First-principles data

compound, case, theory, remark, "Ir 4f7/2 BE (vs. EF, one-point calibration to experiment) [eV]", ΔBE(Ir 4f7/2) vs. the substrate peak [eV]
Ir(111) surface with a 1/4 ML (2×2) oxygen overlayer in fcc hollow sites, "surface Ir atom (bonded to 9 Ir, and to Si of the adsorbate; 1.2 Å below the adsorbate-free surface's top heavy atom) beside reacted SiBr4 (split into Br2Si (on Ir and O) and 2 × Br (on Ir)), surface coverage 0.98 nm⁻²", RPBE ΔSCF on r2SCAN+rVV10 geometries, "its lab check passed, but had no case like this; other products may be lower", 60.53, -0.28